First-principles data

| formula | space group | case | experiment | theory | result |
|---|---|---|---|---|---|
| PdNi | P-3m1, trigonal | -2% biaxial strain in the (0001) plane | - | DFT-PBEsol | unit cell dimension a 2.593 Å; c lattice constant 8.570 Å; calculated density 10.99 g/cm³; mean nearest-neighbour distance 2.503 Å; shortest Ni nearest-neighbour distance 2.414 Å; d_max from Ni to its first coordination shell 2.613 Å |
| Sr2ZrPbO6 | P4/m | on the lattice of Sr2ZrSnO6 | - | vdW-DF-C09 | CBM effective mass 0.33 m_e |
| InGaO3 II | - | - | InGaO3 (β-Ga2O3 type, C2/m): band gap = 3.3 eV (approximate) | PBE0@PBE | calculated Eg^dir 4.095 eV |
| CuNiTi2O6 | R3, rhombohedral | - | - | PET-OMat-S (machine-learned potential) | lowest optical phonon frequency at Γ (imaginary shown as negative) -149.4 cm^-1 |
| RuNi | P4/mmm, tetragonal | +4.5% shear strain between [001] and [100] | - | DFT (LDA) | DOS near EF (about ±0.2 eV) 1.356 states/eV per atom; ⟨vF⟩ 3.746 10⁵ m/s; strain energy 15.22 meV per atom; τ_shear 9.302 GPa |
| Sn2Si4C3Ge3 | P3m1 | at 2 GPa | - | DFT (LDA) | calculated band gap 0.0 eV |
| Ge2ZrSiO6 | Pmm2 | - | - | DFT (LDA) | calculated Eg^dir 2.250 eV |
| GeSiO4 | Cmmm | at 8 GPa | - | SevenNet-l3i5 (machine-learned potential) | mean atomic volume 9 A^3/atom |